## ordered ZnTe0.25Se0.75 (space group P-43m, cubic), neutral Te antisite on the Se site, 32-atom cell
PBE results
mean radial displacement of the defect's first coordination shell (positive outward): 0.131 Å
largest displacement magnitude among host-lattice atoms: 0.131 Å

## ordered W0.25Mo0.75Te2 (space group Pmm2, orthorhombic), neutral Te-site vacancy (site 2 of 4), 24-atom cell
rev-vdW-DF2 results
mean radial displacement of the defect's first coordination shell (positive outward): -0.083 Å
largest displacement magnitude among host-lattice atoms: 0.103 Å

## L12 Fe3Pt, neutral Pt-site vacancy, 32-atom cell
PBEsol results
mean radial displacement of the defect's first coordination shell (positive outward): -0.058 Å
largest displacement magnitude among host-lattice atoms: 0.058 Å

## ordered Zr0.5Ti0.5Si2 (space group Amm2, orthorhombic), neutral Si-site vacancy (site 3 of 4), 30-atom cell
r2SCAN results
mean radial displacement of the defect's first coordination shell (positive outward): -0.008 Å
largest displacement magnitude among host-lattice atoms: 0.061 Å

## alpha-Ge3N4, neutral N-site vacancy (site 1 of 4), 28-atom cell
PBEsol results
mean radial displacement of the defect's first coordination shell (positive outward): -0.076 Å
largest displacement magnitude among host-lattice atoms: 0.128 Å

## B2AsSb (space group R3m, rhombohedral), neutral B-site vacancy (next to 3 As and 1 Sb), 28-atom cell
PBEsol results
mean radial displacement of the defect's first coordination shell (positive outward): -0.026 Å
largest displacement magnitude among host-lattice atoms: 0.248 Å

## SiGe (space group R-3m), neutral Ge-on-Si antisite, 52-atom cell
PBE results
mean radial displacement of the defect's first coordination shell (positive outward): 0.045 Å
largest displacement magnitude among host-lattice atoms: 0.046 Å

## InGa3As2Sb2 (space group Amm2), neutral As-on-Sb antisite (next to 4 Ga), 32-atom cell
PBE results
mean radial displacement of the defect's first coordination shell (positive outward): -0.121 Å
largest displacement magnitude among host-lattice atoms: 0.130 Å

## PdNiSi (space group P31m), neutral Si vacancy (next to 6 Ni and 3 Pd), 27-atom cell
PBE results
mean radial displacement of the defect's first coordination shell (positive outward): -0.040 Å
largest displacement magnitude among host-lattice atoms: 0.058 Å

## ordered SnS1.25Se0.75 (space group R3m, rhombohedral), neutral Se antisite on the S site (site 1 of 3), 24-atom cell
r2SCAN results
mean radial displacement of the defect's first coordination shell (positive outward): 0.011 Å
largest displacement magnitude among host-lattice atoms: 0.029 Å

## TiNbO4 (titanium niobium oxide) (space group P-421m, tetragonal), neutral Ti antisite on the Nb site, 24-atom cell
PBE results
mean radial displacement of the defect's first coordination shell (positive outward): -0.011 Å
largest displacement magnitude among host-lattice atoms: 0.078 Å

## TiTaSi4 (titanium tantalum silicide) (space group Amm2, orthorhombic), neutral Ti-site vacancy, 30-atom cell
PBEsol results
mean radial displacement of the defect's first coordination shell (positive outward): -0.107 Å
largest displacement magnitude among host-lattice atoms: 0.182 Å

## ordered Ga0.5Al0.5N (space group R3m, rhombohedral), neutral N-site vacancy (next to 3 Al and 1 Ga), 28-atom cell
r2SCAN results
mean radial displacement of the defect's first coordination shell (positive outward): -0.016 Å
largest displacement magnitude among host-lattice atoms: 0.051 Å

## Sn2SiGeO8 (space group Immm, orthorhombic), neutral Sn-site vacancy, 24-atom cell
PBE results
mean radial displacement of the defect's first coordination shell (positive outward): 0.092 Å
largest displacement magnitude among host-lattice atoms: 0.147 Å

## ZrTa7C8 (zirconium tantalum carbide) (space group I4/mmm, tetragonal), neutral C-site vacancy (site 3 of 4), 32-atom cell
PBEsol results
mean radial displacement of the defect's first coordination shell (positive outward): 0.056 Å
largest displacement magnitude among host-lattice atoms: 0.060 Å

## K2SbNbO6 (space group Pmm2, orthorhombic), neutral Sb-site vacancy, 40-atom cell
PBEsol results
mean radial displacement of the defect's first coordination shell (positive outward): 0.102 Å
largest displacement magnitude among host-lattice atoms: 0.138 Å

## Hg (space group P6/mmm, hexagonal), neutral vacancy (11-fold site), 27-atom cell
PBEsol results
mean radial displacement of the defect's first coordination shell (positive outward): -0.198 Å
largest displacement magnitude among host-lattice atoms: 1.251 Å

## Al3BP4 (space group Cm), neutral B vacancy, 32-atom cell
PBE results
remark: doubtful: the cell, or its vacuum, may be too small for this result
mean radial displacement of the defect's first coordination shell (positive outward): 0.358 Å
largest displacement magnitude among host-lattice atoms: 0.823 Å

## In5P2AsSb2 (space group Cm, monoclinic), neutral In-site vacancy (next to 1 As and 3 Sb), 30-atom cell
r2SCAN results
mean radial displacement of the defect's first coordination shell (positive outward): -0.480 Å
largest displacement magnitude among host-lattice atoms: 0.553 Å

## LiFeP (lithium iron phosphide) (space group P4/nmm, tetragonal), neutral Fe-site vacancy, 24-atom cell
PBEsol results
mean radial displacement of the defect's first coordination shell (positive outward): -0.028 Å
largest displacement magnitude among host-lattice atoms: 0.042 Å

## GaSb (gallium antimonide), neutral Sb-site vacancy, 32-atom cell
PBEsol results
mean radial displacement of the defect's first coordination shell (positive outward): -0.717 Å
largest displacement magnitude among host-lattice atoms: 0.717 Å

## Al8P3As2Sb3 (space group P3m1, trigonal), neutral Al antisite on the P site (site 3 of 3), 48-atom cell
PBE results
mean radial displacement of the defect's first coordination shell (positive outward): 0.138 Å
largest displacement magnitude among host-lattice atoms: 0.140 Å

## rock-salt ZrN, neutral N-site vacancy, 54-atom cell
PBEsol results
mean radial displacement of the defect's first coordination shell (positive outward): 0.060 Å
largest displacement magnitude among host-lattice atoms: 0.060 Å

## In2GaAlO6 (indium gallium aluminum oxide) (space group R3, rhombohedral), neutral Ga-site vacancy, 40-atom cell
PBEsol results
mean radial displacement of the defect's first coordination shell (positive outward): 0.208 Å
largest displacement magnitude among host-lattice atoms: 0.315 Å

## CdGa2O4 spinel, neutral O-site vacancy, 28-atom cell
PBEsol results
mean radial displacement of the defect's first coordination shell (positive outward): -0.099 Å
largest displacement magnitude among host-lattice atoms: 0.558 Å

## CeAl2 (space group Fd-3m), neutral Ce-on-Al antisite, 24-atom cell
PBEsol results
mean radial displacement of the defect's first coordination shell (positive outward): 0.139 Å
largest displacement magnitude among host-lattice atoms: 0.159 Å

## LiNO3 (space group R-3c, rhombohedral), neutral N-site vacancy, 40-atom cell
PBEsol results
mean radial displacement of the defect's first coordination shell (positive outward): -0.361 Å
largest displacement magnitude among host-lattice atoms: 1.185 Å

## Mo2S2SeTe (space group P3m1, trigonal), neutral Mo-site vacancy (site 4 of 4), 36-atom cell
rVV10 results
mean radial displacement of the defect's first coordination shell (positive outward): 0.062 Å
largest displacement magnitude among host-lattice atoms: 0.220 Å

## HfZrS2Se2 (space group P-3m1, trigonal), neutral S antisite on the Se site, 24-atom cell
r²SCAN+D3(BJ) results
mean radial displacement of the defect's first coordination shell (positive outward): -0.024 Å
largest displacement magnitude among host-lattice atoms: 0.024 Å

## ordered Sn0.0625Ge0.0625Si0.875 (space group P-4m2, tetragonal), neutral Si-site vacancy (site 1 of 4), 64-atom cell
PBE results
mean radial displacement of the defect's first coordination shell (positive outward): -0.355 Å
largest displacement magnitude among host-lattice atoms: 1.235 Å

## LaYAl2O6 (lanthanum yttrium aluminum oxide) (space group R32, rhombohedral), neutral Al-site vacancy, 40-atom cell
PBE results
mean radial displacement of the defect's first coordination shell (positive outward): 0.143 Å
largest displacement magnitude among host-lattice atoms: 0.607 Å

## ordered W0.75Mo0.25Se2 (space group P-6m2, hexagonal), neutral W-site vacancy (site 1 of 2), 36-atom cell
PBE+D3(BJ) results
mean radial displacement of the defect's first coordination shell (positive outward): -0.041 Å
largest displacement magnitude among host-lattice atoms: 0.049 Å